Computed values

MACE-MPA-0 (machine-learned potential) run on orthorhombic MoPd2Co3Si3 (Amm2, orthorhombic) finished: volume = 12.4 Å³/atom
PBEsol run on trigonal AgPd2AuSb2 (P3m1, trigonal) finished: volume = 18.2 Å³/atom
PBEsol run on orthorhombic ordered Sn0.75Si0.25O2 (Immm, orthorhombic), Immm order finished: volume = 11.0 Å³/atom
PBEsol run on tetragonal Hf2N (P42/mnm, tetragonal), +1.2% biaxial strain in the (110) plane finished: volume = 15.3 Å³/atom
PET-OMAD-S (machine-learned potential) run on trigonal SnC (P3m1, trigonal) finished: volume = 15.9 Å³/atom
LDA run on monoclinic Sc4HfZrSi2O14 (Cm, monoclinic) finished: volume = 12.5 Å³/atom
PET-OMat-S (machine-learned potential) run on monoclinic PtCo2NiSi4 (Pm, monoclinic) finished: volume = 12.8 Å³/atom
PBEsol run on hexagonal Al3V3N8 (P-6, hexagonal), +1.6% uniaxial strain along [1-100] finished: volume = 12.4 Å³/atom